Calculated properties

| Formula | Space group | Theory | Result |
|---|---|---|---|
| Fe₂PSiY | I4mm, #107 | r2SCAN | average volume per atom 14.8 Å3/atom |
| As₂Fe₃O₁₆ | P1, #1 | r²SCAN+U | shear modulus 19.2 GPa; modulus of elasticity 49.9 GPa; Poisson's ratio σ 0.30; ρ_calc 3.35 g/cm3; bulk modulus B 37.8 GPa; universal elastic anisotropy index 2.2 |
| Al₂Ca₃Pd₄ | C2/m, #12 | r2SCAN | average volume per atom 21.2 Å3/atom |
| AsCeCsO₅ | C2/c, #15 | r²SCAN shifted to the HSE06 gap | refractive index at 589 nm nearly parallel to a* 1.80; refractive index along the b axis at 589 nm 1.86; n (λ = 589 nm, E at 4° to c) 1.98 |
| C₈H₂₂Br₂Si₃ | C2/c, #15 | r²SCAN+rVV10 | average volume per atom 10.7 Å3/atom |
| C₁₀H₂₆Cl₂N₆NiO₈ | P1̄, #2 | r²SCAN+rVV10 shifted to the HSE06 gap | refractive index at 589 nm in a direction 31° from the b axis 1.53; n (λ = 589 nm, E at 35° to c) 1.70; 589 nm refractive index along an indicatrix axis inclined at 17° to a 1.82 |
| HLi₂O₈P₂Sc | P2₁, #4 | r2SCAN | average Bader charge of Li 0.91 e; average Bader charge of Sc 2.21 e; average Bader charge of H 0.69 e; average Bader charge of P 3.89 e; average Bader charge of O -1.56 e |
| K₃LiO₄Si | P2₁/c, #14 | r2SCAN | NN Si–O separation 1.64 Å; NN Li–O separation 1.95 Å; NN K–O separation 2.61 Å |
| KNbO₆Y₂ | C2/m, #12 | r2SCAN | number of electrons in occupied 2p states per O atom 4.9; O 2p-band center vs. VBM (occupied states) -1.93 eV |
| Al₃Cr₂Fe₃ | Immm, #71 | r2SCAN | max. atomic-sphere spin moment ms 2.24 μB |
| Li₃Mn₃NiO₈ | P1̄, #2 | r²SCAN+U shifted to the HSE06 gap | n(0) 2.20; ε_inf 4.85; refractive index at a wavelength of 589 nm 2.31; Δn(λ → ∞) 0.256; optical birefringence at 589 nm 0.292; direct-transition absorption onset at α = 1 × 10⁴ cm⁻¹ 2.81 eV |
| Zr32C31 | Pm-3m | r2SCAN | formation energy per atom -1.00 eV atom⁻¹ |
| CrNpO₆Sr₂ | P1̄, #2 | r²SCAN+U | energy above hull (E_hull) 14 meV/atom; ρ_calc 6.92 g/cm3 |
| VW8 | I4/mmm | r2SCAN | imaginary dielectric function ε2 (interband only) at 3 eV 21; imaginary dielectric function ε2 (interband only) at 5 eV 22 |
| AgCu₇ | C2/m, #12 | r2SCAN | ρλ along the worst axis 7.68 ×10⁻¹⁶ Ω m² |
| CsMg₄Pb₂ | R3̄m, #166 | r2SCAN | imaginary dielectric function ε2 (interband only) at 0.5 eV 12; imaginary dielectric function ε2 (interband only) at 0.75 eV 25; imaginary dielectric function ε2 (interband only) at 1 eV 11; imaginary dielectric function ε2 (interband only) at 1.25 eV 20; imaginary dielectric function ε2 (interband only) at 1.5 eV 28; imaginary dielectric function ε2 (interband only) at 2 eV 21 |